Relaxed structures from a DFT study of these cases:
- the reaction Cu* + Cl* + CH3COOH(g) → Cu(CH3COO)* + HCl(g) at a top Cu atom (originally bonded to 4 Cl) on CuCl2(001)
- the reaction Cu(CH3COO)* + Cl* → Cu vacancy + CuCl(CH3COO)(g) at a top Cu atom (originally bonded to 4 Cl) on CuCl2(001)
- the reaction Cu* + 2 Cl* → Cu vacancy + CuCl2(g) at a top Cu atom (originally bonded to 4 Cl) on CuCl2(001)
- the reaction Cu* + 2 Cl* + CH3COOH(g) → Cu vacancy + CuCl(CH3COO)(g) + HCl(g) at a top Cu atom (originally bonded to 4 Cl) on CuCl2(001)
- the etch reaction CuCl2(s) + CH3COOH(g) → CuCl(CH3COO)(g) + HCl(g) of bulk CuCl2 (C2/m)
- a top Cu atom (originally bonded to 4 Cl) carrying 1 CH3COO (the surface has 1 Cl fewer) on CuCl2(001)

They can include metastable forms and reference structures, such as a clean host or a free molecule. Learned potentials proposed many of the starting structures, and made any amorphous part.

A slab (2 C, 59 Cl, 30 Cu, 3 H and 2 O atoms, net moment 30 μB), relaxed in r2SCAN+rVV10 with the first 30 atoms held:
96
Lattice="13.0369 0 0 -2.5868 12.7777 0 0 0 27.5" pbc="T T F"
Cl 9.778 0.508 6
Cl 6.129 1.36 6
Cl 2.48 2.212 6.001
Cl 11.868 3.064 6
Cl 8.219 3.916 6
Cl 4.57 4.767 6.001
Cl 0.921 5.619 6
Cl 10.309 6.471 6
Cl 6.66 7.323 6.001
Cl 3.011 8.175 6
Cl -0.638 9.027 6
Cl 8.75 9.879 6
Cl 5.101 10.73 6
Cl 1.452 11.582 6
Cl -2.197 12.434 6.001
Cu 4.473 0.582 7.36
Cu 0.824 1.434 7.36
Cu 10.212 2.286 7.36
Cu 6.563 3.138 7.36
Cu 2.914 3.989 7.36
Cu -0.735 4.841 7.36
Cu 8.653 5.693 7.36
Cu 5.004 6.545 7.36
Cu 1.355 7.397 7.36
Cu 10.743 8.249 7.36
Cu 7.094 9.1 7.36
Cu 3.445 9.952 7.36
Cu -0.204 10.804 7.36
Cu 9.184 11.656 7.36
Cu 5.535 12.508 7.36
Cl 12.203 0.656 8.718
Cl 8.555 1.507 8.719
Cl 4.906 2.363 8.716
Cl 1.255 3.213 8.716
Cl 10.644 4.064 8.721
Cl 7.002 4.914 8.723
Cl 3.342 5.77 8.712
Cl -0.303 6.621 8.718
Cl 9.094 7.464 8.726
Cl 5.438 8.323 8.718
Cl 1.788 9.177 8.716
Cl -1.859 10.024 8.721
Cl 7.529 10.875 8.721
Cl 3.879 11.731 8.717
Cl 0.229 12.584 8.716
Cl 4.912 0.253 11.699
Cl 1.216 1.079 11.715
Cl 3.3 3.642 11.705
Cl -0.327 4.501 11.739
Cl 5.328 6.229 11.668
Cl 1.759 7.085 11.692
Cl 3.861 9.656 11.723
Cl 0.214 10.469 11.708
Cl 9.58 11.296 11.744
Cl 10.617 1.966 11.77
Cl 6.987 2.86 11.758
Cl 7.509 8.725 11.801
Cl 5.962 12.196 11.77
Cl 11.154 7.883 11.857
Cl 9.075 5.416 12.041
Cu 7.183 4.726 13.038
Cu 3.698 5.445 13.043
Cu 12.613 0.293 13.093
Cu 8.978 1.194 13.143
Cu 5.321 2.016 13.07
Cu 1.668 2.845 13.079
Cu 11.095 3.712 13.15
Cu 0.181 6.265 13.097
Cu 5.825 7.961 13.111
Cu 2.216 8.854 13.077
Cu -1.421 9.729 13.105
Cu 7.952 10.496 13.135
Cu 4.289 11.423 13.095
Cu 0.665 12.251 13.052
Cu 9.813 7.027 13.492
O 7.011 6.303 14.18
Cl 3.666 1.236 14.423
Cl 2.114 4.618 14.445
Cl 4.056 7.257 14.395
Cl 0.572 8.071 14.446
Cl 2.635 10.64 14.444
Cl -0.97 11.51 14.441
Cl 7.308 0.41 14.477
Cl 0.04 2.054 14.462
Cl 9.456 2.935 14.534
Cl 5.661 3.768 14.456
Cl 10.008 9.051 14.547
Cl 6.294 9.715 14.511
Cl 8.377 12.298 14.468
Cl 11.709 5.408 14.559
O 8.998 6.454 15.15
C 7.75 6.4 15.224
H 6.316 7.225 16.534
C 7.086 6.453 16.558
H 6.576 5.502 16.728
H 7.805 6.647 17.347

A slab (2 C, 59 Cl, 30 Cu, 3 H and 2 O atoms, net moment 30 μB), relaxed in r2SCAN+rVV10 with the first 30 atoms held:
96
Lattice="13.0369 0 0 -2.5868 12.7777 0 0 0 27.5" pbc="T T F"
Cl 9.778 0.508 6
Cl 6.129 1.36 6
Cl 2.48 2.212 6.001
Cl 11.868 3.064 6
Cl 8.219 3.916 6
Cl 4.57 4.767 6.001
Cl 0.921 5.619 6
Cl 10.309 6.471 6
Cl 6.66 7.323 6.001
Cl 3.011 8.175 6
Cl -0.638 9.027 6
Cl 8.75 9.879 6
Cl 5.101 10.73 6
Cl 1.452 11.582 6
Cl -2.197 12.434 6.001
Cu 4.473 0.582 7.36
Cu 0.824 1.434 7.36
Cu 10.212 2.286 7.36
Cu 6.563 3.138 7.36
Cu 2.914 3.989 7.36
Cu -0.735 4.841 7.36
Cu 8.653 5.693 7.36
Cu 5.004 6.545 7.36
Cu 1.355 7.397 7.36
Cu 10.743 8.249 7.36
Cu 7.094 9.1 7.36
Cu 3.445 9.952 7.36
Cu -0.204 10.804 7.36
Cu 9.184 11.656 7.36
Cu 5.535 12.508 7.36
Cl 12.202 0.658 8.716
Cl 8.553 1.511 8.715
Cl 4.905 2.361 8.718
Cl 1.26 3.211 8.721
Cl 10.645 4.065 8.718
Cl 6.996 4.917 8.721
Cl 3.355 5.762 8.726
Cl -0.298 6.618 8.721
Cl 9.088 7.471 8.72
Cl 5.439 8.318 8.723
Cl 1.789 9.174 8.718
Cl -1.861 10.026 8.717
Cl 7.525 10.878 8.717
Cl 3.875 11.735 8.712
Cl 0.227 12.583 8.716
Cl 4.854 0.253 11.693
Cl 1.232 1.095 11.705
Cl 10.633 1.975 11.715
Cl 6.973 2.81 11.738
Cl -0.309 4.528 11.744
Cl 3.813 9.702 11.669
Cl 0.167 10.459 11.722
Cl 9.592 11.294 11.696
Cl 5.948 12.202 11.705
Cl 9.042 5.363 11.77
Cl 1.803 7.067 11.801
Cl 11.13 7.896 11.769
Cl 7.449 8.742 11.756
Cl 3.35 3.664 11.853
Cl 5.355 6.191 12.04
Cu 12.611 0.301 13.048
Cu 5.66 8.181 13.037
Cu 4.263 11.454 13.045
Cu 8.993 1.182 13.08
Cu 5.345 1.963 13.098
Cu 1.63 2.845 13.101
Cu 11.078 3.739 13.094
Cu 7.426 4.548 13.15
Cu 0.154 6.284 13.136
Cu 9.476 7.123 13.143
Cu 2.218 8.869 13.111
Cu -1.482 9.689 13.093
Cu 7.945 10.545 13.067
Cu 0.626 12.231 13.077
Cu 3.917 5.151 13.488
O 4.081 8.037 14.18
Cl 7.343 0.394 14.445
Cl 3.654 1.22 14.447
Cl -0.024 2.048 14.439
Cl 2.557 10.744 14.394
Cl -1.041 11.466 14.443
Cl 8.381 12.321 14.421
Cl 9.444 2.936 14.462
Cl 1.975 4.554 14.545
Cl 11.508 5.511 14.468
Cl 7.862 6.31 14.533
Cl 0.594 8.063 14.511
Cl 9.912 8.916 14.477
Cl 6.297 9.864 14.454
Cl 5.889 3.61 14.56
O 4.318 6.058 15.147
C 4.134 7.293 15.224
H 3.065 8.551 16.54
C 3.964 7.933 16.559
H 4.807 8.607 16.728
H 3.907 7.189 17.347

A slab (2 C, 59 Cl, 30 Cu, 3 H and 2 O atoms, net moment 30 μB), relaxed in r2SCAN+rVV10 with the first 30 atoms held:
96
Lattice="13.0369 0 0 -2.5868 12.7777 0 0 0 27.5" pbc="T T F"
Cl 9.778 0.508 6
Cl 6.129 1.36 6
Cl 2.48 2.212 6.001
Cl 11.868 3.064 6
Cl 8.219 3.916 6
Cl 4.57 4.767 6.001
Cl 0.921 5.619 6
Cl 10.309 6.471 6
Cl 6.66 7.323 6.001
Cl 3.011 8.175 6
Cl -0.638 9.027 6
Cl 8.75 9.879 6
Cl 5.101 10.73 6
Cl 1.452 11.582 6
Cl -2.197 12.434 6.001
Cu 4.473 0.582 7.36
Cu 0.824 1.434 7.36
Cu 10.212 2.286 7.36
Cu 6.563 3.138 7.36
Cu 2.914 3.989 7.36
Cu -0.735 4.841 7.36
Cu 8.653 5.693 7.36
Cu 5.004 6.545 7.36
Cu 1.355 7.397 7.36
Cu 10.743 8.249 7.36
Cu 7.094 9.1 7.36
Cu 3.445 9.952 7.36
Cu -0.204 10.804 7.36
Cu 9.184 11.656 7.36
Cu 5.535 12.508 7.36
Cl 12.207 0.653 8.721
Cl 8.555 1.51 8.716
Cl 4.905 2.361 8.717
Cl 1.261 3.21 8.721
Cl 10.649 4.06 8.715
Cl 6.991 4.919 8.715
Cl 3.353 5.765 8.724
Cl -0.303 6.619 8.717
Cl 9.082 7.476 8.715
Cl 5.442 8.319 8.725
Cl 1.785 9.176 8.716
Cl -1.862 10.028 8.718
Cl 7.531 10.874 8.724
Cl 3.877 11.733 8.716
Cl 0.23 12.582 8.718
Cl 9.118 5.313 11.586
Cl 10.631 1.934 11.727
Cl 6.939 2.83 11.719
Cl -0.307 4.5 11.727
Cl 1.729 7.093 11.715
Cl 11.118 7.94 11.72
Cl 3.768 9.687 11.712
Cl 5.906 12.203 11.713
Cl 4.815 0.316 11.759
Cl 1.217 1.113 11.769
Cl 3.33 3.702 11.803
Cl 0.124 10.521 11.759
Cl 9.549 11.306 11.803
Cl 5.456 6.244 11.952
Cl 7.478 8.72 11.951
Cu 7.502 4.584 13.023
Cu 9.507 7.043 13.022
Cu 12.604 0.322 13.134
Cu 8.953 1.177 13.075
Cu 5.314 2.076 13.13
Cu 1.664 2.887 13.133
Cu 11.081 3.708 13.081
Cu 0.101 6.295 13.076
Cu 2.16 8.874 13.091
Cu -1.502 9.683 13.131
Cu 4.248 11.425 13.09
Cu 0.607 12.273 13.145
Cu 3.699 5.493 13.174
Cu 7.867 10.59 13.174
Cu 5.862 7.977 13.398
O 8.314 5.969 14.158
Cl 7.258 0.463 14.424
Cl 0.466 8.099 14.425
Cl 2.541 10.692 14.434
Cl 3.652 1.297 14.494
Cl 0.007 2.103 14.487
Cl 9.439 2.922 14.45
Cl 5.859 3.872 14.479
Cl 2.063 4.663 14.508
Cl 11.524 5.473 14.451
Cl 3.928 7.345 14.486
Cl 9.882 8.793 14.479
Cl 6.096 10.001 14.484
Cl -1.068 11.467 14.495
Cl 8.356 12.358 14.508
O 6.809 7.209 15.234
C 7.745 6.431 15.273
H 8.28 4.834 16.548
C 8.342 5.924 16.54
H 9.403 6.179 16.558
H 7.83 6.344 17.4

A slab (2 C, 59 Cl, 30 Cu, 3 H and 2 O atoms, net moment 30 μB), relaxed in r2SCAN+rVV10 with the first 30 atoms held:
96
Lattice="13.0369 0 0 -2.5868 12.7777 0 0 0 27.5" pbc="T T F"
Cl 9.778 0.508 6
Cl 6.129 1.36 6
Cl 2.48 2.212 6.001
Cl 11.868 3.064 6
Cl 8.219 3.916 6
Cl 4.57 4.767 6.001
Cl 0.921 5.619 6
Cl 10.309 6.471 6
Cl 6.66 7.323 6.001
Cl 3.011 8.175 6
Cl -0.638 9.027 6
Cl 8.75 9.879 6
Cl 5.101 10.73 6
Cl 1.452 11.582 6
Cl -2.197 12.434 6.001
Cu 4.473 0.582 7.36
Cu 0.824 1.434 7.36
Cu 10.212 2.286 7.36
Cu 6.563 3.138 7.36
Cu 2.914 3.989 7.36
Cu -0.735 4.841 7.36
Cu 8.653 5.693 7.36
Cu 5.004 6.545 7.36
Cu 1.355 7.397 7.36
Cu 10.743 8.249 7.36
Cu 7.094 9.1 7.36
Cu 3.445 9.952 7.36
Cu -0.204 10.804 7.36
Cu 9.184 11.656 7.36
Cu 5.535 12.508 7.36
Cl 12.2 0.657 8.716
Cl 8.55 1.514 8.711
Cl 4.903 2.362 8.715
Cl 1.254 3.214 8.715
Cl 10.643 4.067 8.715
Cl 6.994 4.918 8.717
Cl 3.349 5.767 8.721
Cl -0.303 6.621 8.717
Cl 9.085 7.473 8.72
Cl 5.442 8.32 8.724
Cl 1.79 9.175 8.719
Cl -1.862 10.028 8.719
Cl 7.527 10.876 8.722
Cl 3.876 11.731 8.716
Cl 0.227 12.583 8.715
Cl 4.853 0.225 11.716
Cl 1.241 1.059 11.694
Cl 10.635 1.967 11.701
Cl 6.954 2.795 11.69
Cl 3.332 3.637 11.705
Cl -0.305 4.517 11.713
Cl 9.072 5.352 11.736
Cl 1.795 7.068 11.738
Cl 5.911 12.245 11.661
Cl 11.144 7.904 11.765
Cl 3.901 9.614 11.798
Cl 0.191 10.438 11.764
Cl 9.548 11.282 11.752
Cl 5.454 6.205 11.856
Cl 7.454 8.731 12.039
Cu 8.947 1.219 13.039
Cu 1.674 2.843 13.047
Cu 7.758 10.721 13.034
Cu 12.631 0.307 13.064
Cu 5.311 1.995 13.073
Cu 11.093 3.723 13.077
Cu 7.444 4.504 13.095
Cu 3.732 5.388 13.102
Cu 0.143 6.282 13.09
Cu 9.529 7.092 13.147
Cu 2.25 8.826 13.128
Cu -1.463 9.665 13.137
Cu 4.316 11.416 13.105
Cu 0.616 12.233 13.086
Cu 6.025 7.688 13.494
O 6.173 10.578 14.17
Cl 7.242 0.509 14.391
Cl 3.643 1.232 14.438
Cl 0.029 2.086 14.417
Cl 9.441 2.937 14.441
Cl 5.755 3.761 14.444
Cl 2.075 4.591 14.437
Cl 8.393 12.405 14.45
Cl 11.543 5.478 14.456
Cl 4.077 7.099 14.545
Cl 0.57 8.053 14.464
Cl 9.961 8.853 14.529
Cl 2.686 10.612 14.499
Cl -1.028 11.46 14.47
Cl 7.986 6.154 14.555
O 6.423 8.606 15.149
C 6.22 9.84 15.218
C 6 10.48 16.546
H 4.998 10.915 16.548
H 6.704 11.304 16.668
H 6.096 9.757 17.35

A molecule (2 C, 1 Cl, 1 Cu, 3 H and 2 O atoms, net moment 1 μB), relaxed in r2SCAN+rVV10:
9
pbc="F F F"
Cu -0.275 -0.563 2.094
Cl -0.507 -1.101 4.06
O 0.449 0.741 0.851
C -0.011 0.035 -0.103
C 0.19 0.41 -1.524
O -0.632 -1.021 0.24
H 0.121 1.49 -1.638
H 1.196 0.107 -1.821
H -0.532 -0.099 -2.158
